Computed values

Crystal & Symmetry & Functional & Result \\
\hline
cubic K$_2$SrNi(NO$_2$)$_6$ & #202 & HSE06 hybrid DFT & calculated least direct gap 3.84 eV \\
Tl2SnGeCl6 & Cm & r2SCAN+rVV10 shifted to the HSE06 gap & refractive index at 589 nm (nearly perpendicular to the bc plane) 2.11; refractive index at 589 nm (along b) 2.13; refractive index at 589 nm (at 8° from c) 2.17 \\
monoclinic Cs$_2$UO$_2$Se$_2$ & #12 & r2SCAN+rVV10 & electrons per atom (filled shells, O 2p) 4.3; band centre from the valence band top (filled shells, O 2p) -3.73 eV; electrons per atom (filled shells, Se 4p) 4.7; band centre from the valence band top (filled shells, Se 4p) -0.82 eV \\
cubic Na$_2$Mg$_2$F$_7$ & #227 & r2SCAN meta-GGA & absorption of a small sphere in water (400 to 700 nm) 0.66 μm²/μm³; absorption of a small sphere in water (700 to 1350 nm) 5.5 μm²/μm³ \\
NaPmTe2 & R-3m & r2SCAN+rVV10 & mean Bader basin volume (Na) 10.1 Å³; mean Bader basin volume (Pm) 20.6 Å³; mean Bader basin volume (Te) 49.5 Å³ \\
cubic NbRuZn$_4$ & #216 & r2SCAN meta-GGA & interband ε2 (0.5 eV) 46; interband ε2 (0.75 eV) 25; interband ε2 (1 eV) 31; interband ε2 (1.25 eV) 18; interband ε2 (1.5 eV) 22; interband ε2 (2 eV) 34 \\
rhombohedral SrCaPI & #160 & r2SCAN+rVV10 shifted to the HSE06 gap & refractive index at 589 nm (across c) 2.55; refractive index at 589 nm (along c) 2.51 \\
V3Al7 & C2/m & r2SCAN meta-GGA & volume 14.6 Å³ per atom \\
AgMn2InSe4 & I-42m & r2SCAN+rVV10 & bulk modulus 54 GPa \\
Rb2PbThSe4 & P2/m & r2SCAN+rVV10 & field gradient Vzz (Pb) 6.53 ×10²¹ V/m²; field gradient's asymmetry (Pb) 0.13; field gradient Vzz (Th) 16.2 ×10²¹ V/m²; field gradient's asymmetry (Th) 0.86; quadrupole coupling size (Th) 1216 MHz; highest NQR line (Th) 329 MHz \\
triclinic C$_6$H$_9$CdCl$_2$N$_3$S & #2 & r2SCAN with spin–orbit coupling & valence spin splitting 0.00 meV; valence spin splitting coefficient α 0.00 eV Å; conduction spin splitting 0.00 meV; conduction spin splitting coefficient α 0.00 eV Å \\
monoclinic UTiCl$_6$ & #12 & r2SCAN+U+rVV10 & electrons per atom (filled shells, U 6d) 2.0; electrons per atom (filled shells, U 5f) 2.9; band centre from the valence band top (filled shells, U 5f) -0.96 eV; electrons per atom (filled shells, Ti 3d) 2.5; band centre from the valence band top (filled shells, Ti 3d) -1.98 eV; electrons per atom (filled shells, Cl 3p) 5.4 \\
orthorhombic Na$_2$TlCdF$_8$ & #47 & r2SCAN meta-GGA & field gradient Vzz (Na) -0.30 ×10²¹ V/m²; field gradient's asymmetry (Na) 0.45; quadrupole coupling size (Na) 0.744 MHz; highest NQR line (Na) 0.384 MHz; field gradient Vzz (Tl) -3.11 ×10²¹ V/m²; field gradient's asymmetry (Tl) 0.16 \\
rhombohedral Sr$_3$LaNb$_3$O$_{12}$ & #146 & r2SCAN meta-GGA & mean electron effective mass 2.40 electron masses \\
triclinic Sr$_4$Nb$_2$O$_9$ & #1 & HSE06 hybrid DFT & calculated band gap 3.32 eV \\
monoclinic Ba$_2$V$_3$O$_8$(OH) & #11 & r2SCAN+U & energy above hull 0.0 meV/atom; density 4.63 g/cm³ \\